TiTaC₂ (P4mm), Zr_Ta (site 3 of 3), sublattice concentration 1/12 by hybrid DFT (HSE06) -> electronic DOS in a window of about ±0.4 eV centered on the Fermi energy 0.220 states/eV per atom
Au₄GeBi₂ (P2₁/m), neutral Au_Bi (next to 6 Au and 1 Ge), 28-site supercell by DFT (PBEsol) -> electronic DOS in a window of about ±0.4 eV centered on the Fermi energy 0.400 states/eV per atom
CaMg₂Au₂ (I4/mmm), Hf_Ca, sublattice concentration 1/5 by v2-sregTM -> electronic DOS in a window of about ±0.4 eV centered on the Fermi energy 0.472 states/eV per atom
La₈As₅S₃ (R3̄m), neutral Va_As (site 2 of 3), 32-site supercell by optB88-vdW -> electronic DOS in a window of about ±0.4 eV centered on the Fermi energy 0.416 states/eV per atom
Pd₃B (Pnma), Ag_Pd (14-fold site), Ag doping level: 8.33% by HSEsol -> electronic DOS in a window of about ±0.4 eV centered on the Fermi energy 0.287 states/eV per atom
spinel Mg₂VO₄, Li_V, Li doping level: 12.5% by DFT (r2SCAN) -> electronic DOS in a window of about ±0.4 eV centered on the Fermi energy 0.248 states/eV per atom, spin polarization ratio near the Fermi energy 88.49 %, net spin magnetization integrated over the cell 4 Bohr magnetons, highest spin moment of any atom 0.812 Bohr magnetons
Ti₃V₃C₅N (P4/mmm), neutral Va_C (site 1 of 3), 48-site supercell by DFT (PBEsol) -> electronic DOS in a window of about ±0.4 eV centered on the Fermi energy 0.456 states/eV per atom, spin polarization ratio near the Fermi energy 1.26 %, highest spin moment of any atom 0.085 Bohr magnetons
TiWCo₃Al₃ (P4̄m2) by DFT (r2SCAN) -> electronic DOS in a window of about ±0.4 eV centered on the Fermi energy 0.564 states/eV per atom, spin polarization ratio near the Fermi energy -26.81 %, highest spin moment of any atom 1.826 Bohr magnetons
Ge₇Si₄C (Cm), neutral Va_Si (site 3 of 4), 36-site supercell by DFT (LDA) -> electronic DOS in a window of about ±0.4 eV centered on the Fermi energy 0.161 states/eV per atom
TiPtS4 (P-3m1), In substituting for Ti, 1 in 4 by SCAN -> electronic DOS in a window of about ±0.4 eV centered on the Fermi energy 0.204 states/eV per atom
Zr4TaNb3N8 (Amm2), S substituting for N (next to 3 Nb, 1 Ta and 2 Zr), 1 in 16 by WC -> electronic DOS in a window of about ±0.4 eV centered on the Fermi energy 0.404 states/eV per atom
Y₈Ru (P6̄2m), neutral Bᵢ, 27-site supercell by r2SCAN+D3(BJ)-ATM+SOC -> electronic DOS in a window of about ±0.4 eV centered on the Fermi energy 1.153 states/eV per atom
Zr₂AgS₄ (Fd3̄m), N_S, sublattice concentration 1/32 by DFT (r2SCAN) -> electronic DOS in a window of about ±0.4 eV centered on the Fermi energy 0.372 states/eV per atom
Ca₂Au₃InAl₄ (P4̄m2), neutral Nᵢ, 30-site supercell by r2SCAN+rVV10 -> electronic DOS in a window of about ±0.4 eV centered on the Fermi energy 0.379 states/eV per atom
Hf3Ge2 (P4/mbm), Rh substituting for Ge, 1 in 12 by HSEsol -> electronic DOS in a window of about ±0.4 eV centered on the Fermi energy 0.526 states/eV per atom
TiCrAs (P-62m) by hybrid DFT (HSE06) -> electronic DOS in a window of about ±0.4 eV centered on the Fermi energy 0.473 states/eV per atom